Computed values

According to HSE, K2PbSnAs2 [P3m1] has a calculated VBM–CBM gap of 0.63 eV.
According to r²SCAN, a hexagonal Ga₃NiRh₂Zr₃(101̄0) slab [P6̄2m] (d_slab = 12.3 Å) has a calculated VBM–CBM gap of 0.00 eV.
At the r²SCAN level, an orthorhombic ordered Ta₀.₅Nb₀.₅Au(010) slab [Cmm2] (d_slab = 8.4 Å) shows a calculated VBM–CBM gap of 0.00 eV.
At the r2SCAN+D3(BJ)+SOC level, hexagonal ordered Hf₀.₅Zr₀.₅Pd₂In [P6̄m2] shows a calculated VBM–CBM gap of 0.00 eV.
According to HISS+SOC, a (110) film of LaYInGa (about 8 Å thick, with Sn for the outermost In) has a calculated VBM–CBM gap of 0.00 eV.
According to HSE, a hexagonal CuAu₅(101̄0) slab [P6̄2m] (d_slab = 4.2 Å) has a calculated VBM–CBM gap of 0.00 eV.
According to GGA-PBEsol, the (10-10) surface of Pd5Sn [R32] (8.3 Å film) has a calculated VBM–CBM gap of 0.00 eV.
According to HISS+SOC, a (010) film of CsRbTlBi (about 9 Å thick (on the ordered crystal's own axes), with K for the outermost Rb) has a calculated VBM–CBM gap of 0.00 eV.